DFT results

amorphous In-Ga-Zn-O (In:Ga:Zn = 5:1:6), O atom (neighbours Zn at 2.12 Å (which has 5 O), In at 2.13 Å (4 O), In at 2.15 Å (4 O); 2.11 Å from the defect) at an O vacancy (charge +1; the missing O was bonded to 2 In and 2 Zn; nearest metals Zn at 2.0 Å, In at 2.0 Å, In at 2.1 Å, Zn at 2.2 Å and Zn at 3.1 Å); LAK on r²SCAN geometries (remark: not checked against measurements; a learned potential made the glass; it may ionize in a larger cell; this form is never the stable one in HSE06); isotropic ¹⁷O hyperfine constant a_iso -54.4 MHz; smallest-magnitude principal value of the ¹⁷O hyperfine tensor -41.8 MHz; intermediate-magnitude principal value of the ¹⁷O hyperfine tensor -42.1 MHz; principal ¹⁷O hyperfine coupling constant of largest magnitude -79.3 MHz
amorphous In-Ga-Zn oxide (In:Ga:Zn = 1:3:2), O atom (neighbours Ga at 1.80 Å (which has 4 O), Zn at 1.94 Å (5 O), Zn at 1.95 Å (4 O); 2.33 Å from the defect) at interstitial H (charge 0; as H on metal; nearest metals Zn at 1.9 Å, Zn at 2.5 Å, Ga at 2.5 Å, Zn at 2.7 Å and Ga at 3.0 Å); DFT-r2SCAN (remark: a learned potential made the glass; the structure isn't a minimum in HSE06; this form is never the stable one in HSE06); isotropic ¹⁷O hyperfine constant a_iso -24.9 MHz; smallest-magnitude principal value of the ¹⁷O hyperfine tensor -5.3 MHz; intermediate-magnitude principal value of the ¹⁷O hyperfine tensor -5.8 MHz; principal ¹⁷O hyperfine coupling constant of largest magnitude -63.4 MHz